Simulation summary

* Ru(dmpd) adsorbed on Ru(10-15) precovered with 13.3 O per nm², 1.35 nm² cell, dmpd: 2,4-dimethylpentadienyl: r²SCAN+rVV10//rev-vdW-DF2 (remark: the same calculation in rev-vdW-DF2 missed its lab check on clean surfaces; the search may have missed a lower arrangement of the layer; it binds differently on the clean surface) change in adsorption energy from the clean surface (positive if weaker) 2.15 eV
* SiH₂I on Me-amd-precovered Ni/Si-terminated NiSi(111) (1.9 Me-amd/nm²), 1.54 nm² cell, Me-amd: N,N'-dimethylacetamidinate: rev-vdW-DF2 (remark: this method missed its lab check on clean surfaces; the layer rearranges into a higher form than its reference, and a lower one may exist; the search may have missed a lower arrangement of the layer; the clean surface's cell may differ in width) change in adsorption energy from the clean surface (positive if weaker) -0.02 eV
* SiH₂I₂ adsorbed on the Si-terminated Mo₃Si(110) surface precovered with 8.9 Si atoms/nm², supercell area of 1.35 nm²: r²SCAN+rVV10//rev-vdW-DF2 (remark: the same calculation in rev-vdW-DF2 missed its lab check on clean surfaces; an adsorbed state may be short-lived; it may split as it lands; it binds differently on the clean surface) change in adsorption energy from the clean surface (positive if weaker) 1.32 eV
* Mo(N(CH₃)₂)4 on Mo(110) with 14.3 Al atoms per nm² preadsorbed, supercell area of 1.75 nm²: optB88-vdW//rev-vdW-DF2 (remark: the same calculation in rev-vdW-DF2 missed its lab check on clean surfaces; an adsorbed state may be short-lived; it binds differently on the clean surface) change in adsorption energy from the clean surface (positive if weaker) 2.84 eV
* SiH3N(CH3)2 adsorbed on Si-terminated C54-TiSi2(111) precovered with 8.8 CH3 per nm², 1.36 nm² cell: r²SCAN+rVV10//rev-vdW-DF2 (remark: the same calculation in rev-vdW-DF2 missed its lab check on clean surfaces; the surface itself rearranges; an adsorbed state may be short-lived; it may split as it lands; may include a further rebuilding of the surface; it binds differently on the clean surface) change in adsorption energy from the clean surface (positive if weaker) 0.75 eV
* Cu(dmap)2 adsorbed on Al-terminated θ-CuAl2(001) precovered with 10.9 O per nm², 1.83 nm² cell, dmap: 1-dimethylamino-2-propoxide: rev-vdW-DF2 (remark: this method missed its lab check on clean surfaces; the surface itself rearranges; the layer rearranges into a higher form than its reference, and a lower one may exist; an adsorbed state may be short-lived; it may split as it lands; a bond is so stretched that an adsorbate may be little more than its pieces; the layer has a lower arrangement that the search missed; the clean surface was searched harder than the layer; it binds differently on the clean surface) change in adsorption energy from the clean surface (positive if weaker) 1.08 eV
* AlH(CH₃) adsorbed on (110)-oriented, Al/Ir-terminated IrAl after prior adsorption of 9.8 F atoms per nm², supercell area of 1.02 nm²: optB88-vdW//rev-vdW-DF2 (remark: the same calculation in rev-vdW-DF2 missed its lab check on clean surfaces; the surface itself rearranges; the layer rearranges into a higher form than its reference, and a lower one may exist; a bond is so stretched that an adsorbate may be little more than its pieces; the layer has a lower arrangement that the search missed; the search may have missed a lower arrangement of the layer; may include a further rebuilding of the surface) change in adsorption energy from the clean surface (positive if weaker) -1.28 eV
* SiH₃CH₃ adsorbed on (100)-oriented, Co/Si-terminated CoSi after prior adsorption of 8.5 Cl atoms per nm², supercell area of 1.17 nm²: rev-vdW-DF2 (remark: this method missed its lab check on clean surfaces; the surface itself rearranges; it may split as it lands; it binds differently on the clean surface) change in adsorption energy from the clean surface (positive if weaker) 0.95 eV
* C₂H₅ adsorbed on Ir(111) precovered with 2.5 Me-amd per nm², 1.61 nm² cell, Me-amd: N,N'-dimethylacetamidinate: optB88-vdW//rev-vdW-DF2 (remark: the same calculation in rev-vdW-DF2 missed its lab check on clean surfaces; the clean surface's cell may differ in width) change in adsorption energy from the clean surface (positive if weaker) -0.02 eV
* CH₃O* on hfac-precovered Rh(211) (1.7 hfac/nm²), 1.78 nm² cell, hfac: hexafluoroacetylacetonate: optB88-vdW//rev-vdW-DF2 (remark: the same calculation in rev-vdW-DF2 missed its lab check on clean surfaces; the layer has a lower arrangement that the search missed; the search may have missed a lower arrangement of the layer; the clean surface's cell may differ in width) change in adsorption energy from the clean surface (positive if weaker) -0.07 eV
* TaI₅ adsorbed on the Si-terminated TaSi₂(10-12) surface precovered with 11.8 Si atoms/nm², supercell area of 1.53 nm²: optB88-vdW//rev-vdW-DF2 (remark: the same calculation in rev-vdW-DF2 missed its lab check on clean surfaces; an adsorbed state may be short-lived; the clean surface was searched harder than the layer) change in adsorption energy from the clean surface (positive if weaker) 0.54 eV
* SiH₃ on the Si-terminated tetragonal WSi₂(112) surface at an initial F coverage of 16.9 atoms/nm², supercell area of 1.24 nm²: r²SCAN+rVV10//rev-vdW-DF2 (remark: the same calculation in rev-vdW-DF2 missed its lab check on clean surfaces; the surface itself rearranges; the layer rearranges into a higher form than its reference, and a lower one may exist; an adsorbed state may be short-lived; the layer has a lower arrangement that the search missed; may include a further rebuilding of the surface) change in adsorption energy from the clean surface (positive if weaker) 1.16 eV
* SiH3SiH2SiH2 adsorbed on Si-terminated IrSi(011) (axes b < a < c) precovered with 8.9 Cl per nm², 1.57 nm² cell: rev-vdW-DF2 (remark: this method missed its lab check on clean surfaces; an adsorbate has partly split; an adsorbed state may be short-lived) change in adsorption energy from the clean surface (positive if weaker) 1.20 eV
* SiH₃CH₃ adsorbed on the Si-terminated NiSi₂(111) surface pre-covered by 15.6 Ni nm⁻², supercell area of 1.15 nm²: rev-vdW-DF2 (remark: this method missed its lab check on clean surfaces; it binds differently on the clean surface) change in adsorption energy from the clean surface (positive if weaker) -1.34 eV
* NbF₅ adsorbed on the Si-terminated NbSi₂(10-12) surface pre-covered by 7.8 Cl nm⁻², supercell area of 1.53 nm²: optB88-vdW//rev-vdW-DF2 (remark: the same calculation in rev-vdW-DF2 missed its lab check on clean surfaces; the surface itself rearranges; the layer rearranges into a lower form than its reference; a ligand has nearly left the adsorbed molecule; the layer has a lower arrangement that the search missed; it binds differently on the clean surface) change in adsorption energy from the clean surface (positive if weaker) 0.14 eV